Computed values

MACE-MPA-0 (machine-learned potential) gives rhombohedral Hf2CO [R-3m, rhombohedral] a mean atomic volume of 12 Å³/atom.